Simulation summary

Compound, Symmetry, System, Theory, Remark, Result
hafnium orthosilicate (HfSiO4), "Fmmm, No. 69", [010] axis strained uniaxially by -1.6%, DFT (r2SCAN), -, strain energy per atom 1.135 meV per atom; longitudinal stress in uniaxial tension (+) or compression (−) -0.866 GPa
InCu7O4, "C2/m, No. 12", biaxially strained by -1% in the (100) plane, DFT (PBEsol), -, strain energy per atom 0.320 meV per atom; average in-plane stress (tensile positive) -0.315 GPa
Ti2SiGe, "Pmmm, No. 47", [001] axis strained uniaxially by -2%, MACE-MPA-0 (machine-learned potential), -, strain energy per atom 1.428 meV per atom; longitudinal stress in uniaxial tension (+) or compression (−) -1.413 GPa
hafnium titanate (HfTiO4), "P4/nbm, No. 125", biaxially strained by -2.4% in the (001) plane, SevenNet-0 (machine-learned potential), -, strain energy per atom 16.19 meV per atom; average in-plane stress (tensile positive) -10.41 GPa
Au5Pd3Sn8, "P-3m1, No. 164", biaxially strained by +0.75% in the (0001) plane, PET-MAD-S 1.6 (machine-learned potential), -, strain energy per atom 1.137 meV per atom; average in-plane stress (tensile positive) 1.109 GPa
LiCuZr4Sb6, "I-42m, No. 121", "under uniaxial strain of -3% in the [110] direction, other dimensions fixed", PET-OMat-S (machine-learned potential), -, strain energy per atom 7.155 meV per atom; longitudinal stress in uniaxial tension (+) or compression (−) -3.425 GPa
Cd4SSe2Te, "Pm, No. 6", "under uniaxial strain of +1.5% in the [010] direction, other dimensions fixed", DFT (PBE), -, strain energy per atom 0.990 meV per atom; longitudinal stress in uniaxial tension (+) or compression (−) 0.935 GPa
ScInY2O6, R3, -3% biaxial strain in the (10-10) plane, DFT (PBEsol), -, strain energy per atom 16.85 meV per atom; average in-plane stress (tensile positive) -6.688 GPa
Mg2CdZnO4, "P4/mmm, No. 123", "under biaxial strain of -1.5% in the (100) plane, other dimensions fixed", DFT (PBE), -, strain energy per atom 5.738 meV per atom; average in-plane stress (tensile positive) -5.514 GPa
SnO, Pmn21, +1% uniaxial strain along [001], PBEsol+D3(BJ), doubtful: it relaxed to a cell whose proportions differ from the given one's by over 8%, strain energy per atom 0.232 meV per atom; longitudinal stress in uniaxial tension (+) or compression (−) 0.425 GPa
Fe3P2O10, C2/m, +1% uniaxial strain along [100], MACE-MPA-0 (machine-learned potential), -, strain energy per atom 0.459 meV per atom; longitudinal stress in uniaxial tension (+) or compression (−) 1.228 GPa
Na2Zn2CSe, P4mm, -2.4% uniaxial strain along [001], PET-OMat-S (machine-learned potential), -, strain energy per atom 2.184 meV per atom; longitudinal stress in uniaxial tension (+) or compression (−) -1.312 GPa
Ge3Si3N8, R-3m, +1% biaxial strain in the (0001) plane, SevenNet-0 (machine-learned potential), -, strain energy per atom 3.762 meV per atom; average in-plane stress (tensile positive) 6.305 GPa
zinc tin trioxide (ZnSnO3), "R32, No. 155", biaxially strained by +2% in the (0001) plane, MACE-MPA-0 (machine-learned potential), -, strain energy per atom 8.675 meV per atom; average in-plane stress (tensile positive) 5.763 GPa
Ba2SrTi3O9, "Amm2, No. 38", [100] axis strained uniaxially by -2.25%, DFT (PBE), -, strain energy per atom 3.874 meV per atom; longitudinal stress in uniaxial tension (+) or compression (−) -4.122 GPa
GaBP2, "P3m1, No. 156", biaxially strained by +1% in the (0001) plane, DFT (PBEsol), -, strain energy per atom 2.419 meV per atom; average in-plane stress (tensile positive) 2.460 GPa
Ni4ZnO5, Immm, "+3% biaxial strain in the (001) plane, other dimensions held", rigid-ion Morse (force field), -, strain energy per atom 21.66 meV per atom; average in-plane stress (tensile positive) 11.68 GPa
Ba2ZrTiO6, Pmm2, +0.75% uniaxial strain along [001], DFT (PBEsol), -, strain energy per atom 0.362 meV per atom; longitudinal stress in uniaxial tension (+) or compression (−) 1.355 GPa
nickel diselenide (NiSe2), "Pa-3, No. 205", biaxially strained by +1.5% in the (111) plane, PET-OMat-S (machine-learned potential), -, strain energy per atom 3.101 meV per atom; average in-plane stress (tensile positive) 1.869 GPa
GaAlO3, "Cm, No. 8", "under uniaxial strain of +2% in the [001] direction, other dimensions fixed", DFT (PBEsol), -, strain energy per atom 4.034 meV per atom; longitudinal stress in uniaxial tension (+) or compression (−) 6.817 GPa
GeSc2Se2Te2, I-4m2, +3% uniaxial strain along [100], DFT (PBEsol), -, strain energy per atom 8.791 meV per atom; longitudinal stress in uniaxial tension (+) or compression (−) 3.538 GPa
CdZnSeTe, "P3m1, No. 156", biaxially strained by +0.5% in the (0001) plane, DFT (PBE), -, strain energy per atom 0.345 meV per atom; average in-plane stress (tensile positive) 0.365 GPa
Fe2CoPd, "P4/mmm, No. 123", [001] axis strained uniaxially by -3.6%, EAM (force field), -, strain energy per atom -0.291 meV per atom; longitudinal stress in uniaxial tension (+) or compression (−) 0.480 GPa
LiNbO3-type lithium metatantalate, -, biaxially strained by -1.2% in the (0001) plane, DFT (PBE), -, strain energy per atom 2.575 meV per atom; average in-plane stress (tensile positive) -2.867 GPa
Ga4SbP3As2, "Cm, No. 8", biaxially strained by -2% in the (001) plane, GFN1-xTB (tight binding), -, strain energy per atom 4.320 meV per atom; average in-plane stress (tensile positive) -1.504 GPa
platinum(IV) selenide (PtSe2), -, "2D sheet, biaxially strained in plane by +1.2%", DFT (r2SCAN), -, strain energy per atom 3.412 meV per atom; mean in-plane stress (σ_xx + σ_yy)/2 (negative in compression) 1.205 N/m
Ca4SnPbO8, "P2/m, No. 10", "under biaxial strain of -3% in the (100) plane, other dimensions fixed", DFT (r2SCAN), -, strain energy per atom 25.23 meV per atom; average in-plane stress (tensile positive) -10.20 GPa
InGaSe2, P-6m2, +1.6% biaxial strain in the (0001) plane, PET-OMAD-S+D3(BJ) (machine-learned potential), -, strain energy per atom 3.736 meV per atom; average in-plane stress (tensile positive) 1.461 GPa
Ti3Mo3Co7, "R3m, No. 160", "under biaxial strain of +1.5% in the (11-20) plane, other dimensions fixed", EAM (force field), -, strain energy per atom 6.790 meV per atom; average in-plane stress (tensile positive) 5.129 GPa
silicon dioxide (SiO2), "P6322, No. 182", biaxially strained by -1.2% in the (10-10) plane, Vashishta (force field), -, strain energy per atom -0.608 meV per atom; average in-plane stress (tensile positive) -0.116 GPa
Cd2SSe, "R3m, No. 160", +5.4% shear deformation between [11-20] and [0001], Stillinger-Weber (force field), -, strain energy per atom 7.960 meV per atom; shearing stress (τ) 1.796 GPa
In5P2As2Sb, Imm2, +1.5% biaxial strain in the (001) plane, DFT (PBE), -, strain energy per atom 2.767 meV per atom; average in-plane stress (tensile positive) 0.997 GPa